DFT results

[r2SCAN molecular dynamics] initially adsorbate-free Mo(110) slab with S added at an areal density of 3.6 nm⁻², recoil ejection of Mo from the surface, kick along the outward normal to the Mo atom, which has 10 Mo-Mo and 1 Mo-S bonds to the surface and lies 1.68 Å below the highest atom, 0.84 nm² cell at 0 K, one trajectory after a recoil of 8.081 eV: spin moment inside the atomic spheres of the molybdenum at 14.41 fs = 0.00 Bohr magnetons, spin moment inside the atomic spheres of the molybdenum at 26.91 fs = 1.92 Bohr magnetons, spin moment inside the atomic spheres of the molybdenum at 43.68 fs = 2.98 Bohr magnetons, spin moment inside the atomic spheres of the molybdenum at 62.7 fs = 3.76 Bohr magnetons, spin moment inside the atomic spheres of the molybdenum at 80.9 fs = 4.11 Bohr magnetons, spin moment inside the atomic spheres of the molybdenum at 106.01 fs = 4.34 Bohr magnetons